Simulation summary

Q: What does r2SCAN+rVV10 give for HfCl4 adsorbed on a full inhibitor layer of 1,3-diisopropylimidazol-2-ylidene (bound by IiPr → C9H15N2* + ½ H2; 1.3 per nm²) on bare tungsten(110) (1.48 nm² surface unit cell)?
A: The shortest distance from the molecule's Cl to the surface's W is 2.55 Å, the shortest distance from the molecule's Hf to the surface's W is 2.75 Å, the height of the precursor's Hf above the undisturbed layer's top heavy atom is -2.3 Å and the net Bader charge of the adsorbed molecule is -0.91 e.